First-principles data

Calculations on Ti5NiBPbSi [Pm] with MS2 (remark: doubtful: it includes the strain energy of another functional's geometry) yield an enthalpy of mixing ΔH_mix from the Amm2 end members Ti5NiBSi2 and Ti5NiBPb2 of 21.63 meV/atom.
Calculations on Ag2O3 [Fdd2] with PBE+D3 (remark: doubtful: it includes the strain energy of another functional's geometry) yield a formation energy per atom of 0.1 eV atom⁻¹. In the lab, Ag2O3 (Fdd2) shows a formation enthalpy of 34 kJ/mol, or 0.0705 eV/atom.
Calculations on In6Al5GaP10As2 [No. 1] with SCAN yield a calculated band gap of 1.5 eV.
With PBEsol, we obtain for Sc2O2S [No. 139] a cell parameter a of 3.533 Å, a c lattice constant of 11.02 Å, a volumetric mass density of 3.719 g/cc, an average distance from each atom to its closest neighbor of 2.246 Å and a mean separation ⟨d⟩ between scandium and its 4 closest neighbors of 2.049 Å.
Calculations on a neutral Nb vacancy in Na2TaNbO6 [R-3] (40-atom cell, from the pure elements) with LDA (remark: doubtful: it includes the strain energy of another functional's geometry) yield an energy of formation of 18.3 eV.
Calculations on Ca3Au (100) [No. 62] (d_slab = 11.7 Å) with r2SCAN yield a workfunction of 2.8 eV.
With MACE-MPA-0 (machine-learned potential), we obtain for the Hg_{Cd} defect (site 3 of 4) in MgCd4ZnS6 [No. 156] (1 of 16 replaced) a substitution energy E_sub of 1.1 eV.
Calculations on a 2D form of YF with PBEsol yield a workfunction of 3.1 eV.
With PBE, we obtain for TiMoN2 [No. 164] (remark: doubtful) a DOS near EF (about ±0.2 eV) of 0.296 states/eV per atom.
With rSCAN, we obtain for a (001)-oriented film of CsI (~12 Å thick) an ionisation energy of 5.7 eV.
Calculations on the neutral Ge_{Co} defect in FeSi-type CoGe (32-atom supercell) with LDA (remark: doubtful) yield a net spin magnetization integrated over the cell of 0.009 μ_B and a largest single-site spin moment (m_max) of 0.001 μ_B.
With PBE+D3(BJ), we obtain for a 2D form of Mg2CaCl6 [No. 12] (1L) a formation energy per atom of -2.1 eV atom⁻¹.
With r2SCAN, we obtain for Heusler MnRh2Ge a net magnetic moment μ of 1.3 μB/atom. In experiments on it, the saturation moment per atom is 1.16 μB (L2_1 Heusler).
Calculations on the neutral v_{Ge} defect in WGeSi [No. 107] (vs. pure elements, 27 atoms/cell) with SevenNet-l3i5 (machine-learned potential) yield an energy of formation of 0.8 eV.
Calculations on ordered Zr0.5Ti0.5Si [No. 31] with PBEsol (remark: without LO-TO splitting) yield an ω_max(Γ) of 435 cm^-1.
With PBE, we obtain for the neutral v_{N} defect (next to 3 Al and 1 Ga) in Ga2AlN3 [No. 186] (vs. pure elements, 36 atoms/cell) an energy of formation of 5.2 eV.
Calculations on a (110) film of ScVSi4 (about 8 Å thick (on the ordered crystal's own axes), with Y for the outermost Sc) with r2SCAN (remark: doubtful: the cells may differ in a second way, such as a distortion that only some of them made, so their differences needn't come from the stated change) yield a DOS near EF (about ±0.2 eV) of 0.403 states/eV per atom, a spin polarisation near the Fermi level of -9.35 % and a largest single-site spin moment (m_max) of 1.540 μ_B.
With SevenNet-0 (machine-learned potential), we obtain for IrNiSi2 [Pmm2] (remark: without LO-TO splitting) an ω_max(Γ) of 366 cm^-1.
With PBEsol, we obtain for the neutral Sb_{Al} defect (next to 1 As and 3 Sb) in ordered Ga0.6Al0.4As0.2Sb0.8 [No. 8] (30-atom supercell) a DOS near EF (about ±0.4 eV) of 0.118 states/eV per atom.
With PBEsol, we obtain for a 2D form of ReSSe [No. 164] (3 layers thick) a DOS near EF (about ±0.2 eV) of 0.582 states/eV per atom.
Calculations on a sheet of YTaSe6 [Pm] (2 layers) with LDA yield a DOS near EF (about ±0.2 eV) of 0.245 states/eV per atom.
Calculations on a 2D form of HfSe2 [No. 194] (3 layers thick) with PBE+D3(BJ) yield an electron affinity χ of 5.6 eV.
Calculations on hexagonal-diamond Ge [No. 194] with HSE06 yield a calculated band gap of 0.4 eV.
With r2SCAN, we obtain for rock-salt TaC (110) [No. 225] (d_slab = 4.7 Å) a surface formation energy of 3.6 J/m^2. When TaC (phase not stated) is measured, the mean surface energy is 1.29 J/m² (1373 K).